DFT results

When one impact of a neutral 50 eV Ar atom on alpha-cristobalite SiO$_{2}$ (101) (fluorine coverage: 4.9 atoms/nm²) (normal incidence, impact parameters 0.67 Å to F (0.9 Å above the surface) and 1.21 Å to Si (0.6 Å below), slab at 0 K, depth measured from the topmost host atom, positive inward) is calculated with r²SCAN molecular dynamics (remark: one trajectory, not a mean), the E$_{kin}$ of the slab at 26.6 fs is 22.15 eV, the E$_{kin}$ of the slab at 33.4 fs is 21.57 eV, the E$_{kin}$ of the slab at 66.1 fs is 16.81 eV, the E$_{kin}$ of the slab at 112.8 fs is 18.79 eV, the E$_{kin}$ of the slab at 132.6 fs is 18.93 eV and the E$_{kin}$ of the slab at 169.2 fs is 19.38 eV.